Simulation summary

| Crystal | Space group | System | Theory | Isotropic ¹¹B hyperfine coupling a [MHz] | Axial ¹¹B hyperfine coupling b (A∥ = a + 2b) [MHz] | Net spin on the atom (in its Voronoi cell) [electrons] |
|---|---|---|---|---|---|---|
| BN | F-43m | Zn on B's site, charge 0, spin 1/2, about C3v symmetry, nucleus: B with 4 N at 1.50 to 1.58 Å, 3.19 Å from the atom with the most spin, mean of 6 alike | DD-PBE0 on HSE06 geometries | -2.13 | 0.40 | -0.001 |